{"compound": "Ba3ZnTiWO9", "space_group": "P3m1", "method": "DFT-HSE06", "volume [Å3/atom]": 13}
{"compound": "Co7NiSi16", "space_group": "Fm-3m", "system": "phosphorus interstitial", "method": "DFT-r2SCAN", "net cell magnetic moment change ΔM for one added P atom [μ_B]": 0.00}
{"compound": "MgCdZn2Te4", "space_group": "I-4", "method": "DFT-HSE06", "theoretical band gap Eg [eV]": 2.3}
{"compound": "Li5InSe4", "space_group": "P21/m", "method": "DFT-r2SCAN", "total magnetic moment per atom [μB per atom]": 0.0}
{"compound": "PdPt31S32", "space_group": "Immm", "method": "DFT-r2SCAN", "E_f [eV per atom]": -0.5}
{"compound": "Pr3GaO6", "space_group": "Cmc21", "method": "DFT-HSE06", "remark": "without spin-orbit coupling", "minimum vertical separation between the two lowest conduction bands near the CBM (HSE06, up to 5 eV) [eV]": 0.75}
{"compound": "Zr(SO4)2", "space_group": "Pnma", "method": "r2SCAN+rVV10", "mass density [g/cm3]": 3.69, "energy relative to competing phases [meV atom⁻¹]": -133, "cohesive energy [eV per atom]": 5.27, "lab value": "density 3.71 g/cm³ (α, single crystal, direct density measurement)"}
{"compound": "MnP-type IrSi", "method": "r2SCAN+rVV10", "mass density [g/cm3]": 13.05, "energy relative to competing phases [meV atom⁻¹]": -31, "cohesive energy [eV per atom]": 6.93, "DOS at the Fermi level [per eV per atom]": 0.34, "lab value": "density 13.065 g/cm³ (X-ray)"}
{"compound": "Bi2TeO6", "space_group": "Cmce", "system": "(131) surface", "method": "band alignment in G0W0 (on r2SCAN's bands)", "remark": "about 1.7 eV more on a face of like energy; the crystal distorts in a learned potential", "E_CBM − E(H⁺/H₂) at pH 7 (G0W0, vacuum energy scale) [eV]": -0.62}
{"compound": "Pd7In", "space_group": "I4/mmm", "system": "beryllium interstitial", "method": "revTPSS", "binding energy for single-Be insertion [eV]": 0.40, "relaxation volume of one Be interstitial [Å^3]": 10.7, "net cell magnetic moment change ΔM for one added Be atom [μ_B]": 0.00}
{"compound": "Mn4FeGe", "space_group": "Cmmm", "system": "(111) surface", "method": "DFT-r2SCAN", "surface energy per unit area [J/m^2]": 1.8}
{"compound": "Nb4AlSnC2", "space_group": "P-6m2", "method": "DFT-r2SCAN", "total magnetic moment per atom [μB per atom]": 0.0}
{"compound": "MgSb4Te7", "space_group": "P-3m1", "system": "(10-14) surface", "method": "DFT-r2SCAN", "surface energy per unit area [J/m^2]": 0.3}
{"compound": "Ca3CuSi2", "space_group": "Pnma", "system": "(001) surface", "method": "r2SCAN+rVV10", "work function φ [eV]": 3.2}
{"compound": "CoAl2O4", "space_group": "Fd-3m", "method": "r2SCAN+rVV10", "E_f [eV per atom]": -2.8, "lab value": "formation enthalpy -1948.9 kJ/mol, or -2.8856 eV/atom (298 K)"}
{"compound": "RuAsTe", "space_group": "P21/c", "system": "(001) surface", "method": "DFT-r2SCAN", "surface energy per unit area [J/m^2]": 1.1}